gas-phase reaction SiHMe(OEt)2 + NH3 → SiH(NH2)(OEt)2 + CH4 by ωB97M-V//PBE0-D3(BJ) => heat of reaction at 298 K (ΔH, negative if exothermic) -66.7 kJ mol⁻¹, reaction free energy at 298 K and 1 bar -65 kJ mol⁻¹, reaction free energy at 500 K and 1 bar -64 kJ mol⁻¹, reaction free energy at 700 K and 1 bar -63 kJ mol⁻¹
wurtzite AlN with Ca on 8.33% of the cation sites and Ta on 4.17% of the cation sites, stress-free, one quasi-random Al42Ca4Ta2N48 cell by LDA (remark: the same calculation in r2SCAN+rVV10 missed its lab check) => high-frequency dielectric constant perpendicular to the c axis 4.82, electronic dielectric constant along [0001] 5.05
reaction cyclo[C(CHC)CH(O)CHCCCH]* → cyclo[C(CH)CH(O)CHCCCH]* + C* on Ru(10-11) by harmonic transition-state theory on r2SCAN+rVV10//rev-vdW-DF2 (remark: the same calculation in rev-vdW-DF2 missed its lab check on barriers) => log10 k_fwd (s⁻¹) at 200 °C 2.5, log10 k_fwd (s⁻¹) at 300 °C 4.4, log10 k_fwd (s⁻¹) at 400 °C 5.7, 300 °C reverse rate constant per site at unit coverages, log10(k/s⁻¹) -0.4
native oxide of tungsten, modeled as amorphous WO3 with 4.1 OH per nm², reaction Ru(tmm)(CO)3 → Ru(tmm)(CO)2* + CO (Ru(tmm)(CO)3 = tricarbonyl(trimethylenemethane)ruthenium) at a full inhibitor layer of trimethoxy(propyl)silane (bound by Si(nPr)(OMe)3 + H* → SiC5H13O2* + CH4O; 2.0 per nm²), 1.46 nm² cell by optB88-vdW//r2SCAN+rVV10 (remark: not checked against measurements; one patch of a glass that a learned potential made) => reaction energy to the adsorbed products, relative to the separated reactants 1.20 eV, net reaction energy with reactants and products at infinite separation 1.21 eV
gaseous Sn(GeH3)Cl2, name: dichloro(germyl)tin by ωB97M-V//ωB97X-D3(BJ) (remark: not checked against measurements) => adiabatic EA 3.29 eV
diamond cubic elemental silicon, Li interstitial (Li_{i}), charge +1, Td symmetry by RPBE at r2SCAN's lattice => ⟨d(Li–Si)⟩ (defect Li, 4 neighbors, 64-site cell, 1 k-point) 2.441 Å
O2 on an otherwise clean W(110) surface, coverage 0.88 per nm², intact by r2SCAN+rVV10 (remark: this method missed its lab check; at best metastable, as a reacted form is lower in r2SCAN+rVV10) => binding energy to the surface (negative if bound) -1.39 eV
4H-carborundum, Re at the C position (Re_{C}), on the 2a site with 4 Si neighbours at a mean 1.89 Å by DD-RSH-CAM => shortest Re–Si separation, defect charge 0 2.18 Å, distance of the Re atom from the lattice site, charge 0 1.00 Å, shortest Re–Si separation, defect charge -1 2.16 Å, distance of the Re atom from the lattice site, charge -1 1.04 Å
surface reaction CCHCHCC_ads → CHCC_ads + CHC_ads over Mo(111) by RPBE//rev-vdW-DF2 (remark: not checked against measurements) => reaction energy relative to isolated adsorbed species, without coadsorbate interactions -0.26 eV
Zr5Te4 [I4/m], r2SCAN structure by r2SCAN + Boltzmann transport with a constant mean free path (remark: this method missed its lab check; the bands' parts of the mean Hall coefficient nearly cancel, so unequal scattering could change even its sign) => apparent carrier conc. n_Hall at 295 K (from magnitude of avg. R_H) 4.53 ×10²² cm⁻³, μ_Hall/ℓ (T = 295 K, MFP ℓ in nm) 0.542 cm²/Vs
elementary step WBr2* + * → WBr* + Br* on tetragonal WSi2(112) with Si termination by rev-vdW-DF2 (remark: this method missed its lab check) => E_a from the adsorbed reactant 0.38 eV
HfO2:Be (Pca2₁, 6.25% cation-site substitution, 3.12% of O sites vacant for charge balance), stress-free, one quasi-random Hf30Be2O62 cell, single domain, axis 1 the long one and 3 along the polarization as counted from fluorite by GGA-PBEsol (remark: not checked against measurements) => second-order elastic constant C11 330 GPa, second-order elastic constant C22 363 GPa, second-order elastic constant C33 369 GPa, second-order elastic constant C23 125 GPa, second-order elastic constant C13 109 GPa, second-order elastic constant C12 130 GPa
gaseous ZrCl3(OEt), name: trichloro(ethoxo)zirconium by B2GP-PLYP-D3(BJ)//ωB97X-D3(BJ) (remark: not checked against measurements) => VIE 11.30 eV, IE_ad 10.43 eV, vertical first electron affinity 0.08 eV, adiabatic EA 0.88 eV, VDE of the anion 1.78 eV
reaction of [Cd(NH2OH)(H2O)5]²⁺ with NH2OH in water to give [Cd(NH2OH)2(H2O)5]²⁺, ligand, in any protonation state: hydroxylamine by PBE0-D3(BJ)/SMD//B3LYP-D4 with no outer waters (remark: the same calculation in ωB97M-V/SMD missed its lab check; the method's mean absolute error on like measurements is 8.8 log units) => log K for binding at 25 °C 0.3
gas-phase dissociative ionization e⁻ + GaMe(NH2) → Ga(NH2)⁺ + CH3 + 2 e⁻ by ωB97M-V//ωB97X-D3(BJ) (remark: not checked against measurements) => thermodynamic threshold (T = 0 K) 9.56 eV
surface step AlH3* + CoCl2* → AlH3Cl* + CoCl* on the Al/Co-terminated (110) face of CoAl by rev-vdW-DF2 (remark: this method puts whole depositions too far uphill; the program warned about an electronic state) => reaction energy relative to isolated adsorbed species, without coadsorbate interactions -0.36 eV
Pca2_1 HfO2 (011) slab in vacuum (8 cation layers), polar axis c, at +1.5% biaxial strain, bare by r2SCAN+rVV10 (remark: not checked against measurements; it may have no barrier to the lower form; only metastable) => out-of-plane distance between metal-ion layers 7 and 8, numbered from the positively poled face 1.400 Å
gaseous AlH(NHMe)⁺, cation of: hydrido(methylamido)aluminium by ωB97M-V//ωB97X-D3(BJ) => 2S+1 (ground state) 1
gaseous PdF3, name: palladium trifluoride by binary-encounter-Bethe (BEB) theory on Hartree-Fock orbitals with an ωB97M-V threshold (remark: not checked against measurements; its ionization threshold is unsure; Hartree-Fock's electronic state may differ from DFT's) => electron collisional ionisation rate coefficient in a Maxwellian plasma with kT_e = 2 eV 1.5e-17 m³/s, electron collisional ionisation rate coefficient in a Maxwellian plasma with kT_e = 3 eV 2.6e-16 m³/s, electron collisional ionisation rate coefficient in a Maxwellian plasma with kT_e = 5 eV 3.1e-15 m³/s, electron collisional ionisation rate coefficient in a Maxwellian plasma with kT_e = 10 eV 2.6e-14 m³/s
gas-phase reaction AlMe2(NHtBu) → AlMe2(NH2) + Me2C=CH2 by transition-state theory on PBE0-D3(BJ) (remark: not checked against measurements) => log10 k∞ (s⁻¹) at 200 °C -18.6, log10 k∞ (s⁻¹) at 300 °C -13.0, log10 k∞ (s⁻¹) at 400 °C -9.0
gallium monoarsenide [F-43m], ordered alloy formed by replacing 1 out of every 8 Ga atoms with C, neutral Ga7CAs8 cell of symmetry F-43m, in shear on (111) along [11-2], other stresses relaxed by r²SCAN (remark: not checked against measurements; earlier instabilities weren't tested) => theoretical shear strength at the first true-stress peak 5.29 GPa, critical engineering shear strain at the stress peak 28 %, Δτ_ideal/τ_ideal(pure host) -16.8 %
Cu solute at the fcc Ir Σ3 (112)[1-10] STGB, substituting for Ir, 5.52 solute atoms per nm² by PBEsol + Landauer transport (remark: the same calculation in r2SCAN missed its lab check on pure metals' clean boundaries; may not be converged) => solute-induced increase in specific grain boundary resistance 0.239 fΩ m², Sharvin-corrected specific resistance 0.802 fΩ m², electron reflection coefficient R (mean) 61.7 %, Landauer conductance per unit area 0.7698 ×10¹⁵ S/m²
gas-phase dissociative ionization e⁻ + Sn(O)Me → SnMe + O⁺ + 2 e⁻ by B2GP-PLYP-D3(BJ)//ωB97X-D3(BJ) (remark: not checked against measurements) => thermodynamic threshold (T = 0 K) 17.14 eV
alpha-quartz SiO2 [P3221], Ga on Si's site, charge 0, spin 1/2, about C1 symmetry, nucleus: Ga with 4 O at 1.76 to 2.00 Å, part of the defect, 2.0 Å from the atom with the most spin by DD-PBE0 on HSE06 geometries (remark: HSE06, which gave the structure, may spread the hole too far; the isotropic part lacks core polarization) => Fermi contact term for ⁶⁹Ga -32.2 MHz, b(⁶⁹Ga) (axial hf term, A∥ = a + 2b) -1.12 MHz